r2SCAN+D3(BJ) predicts that Hg substituting for Sb in paraelectric SbSI [Pnma] (1 in 8) has a substitution energy E_sub of 1.84 eV.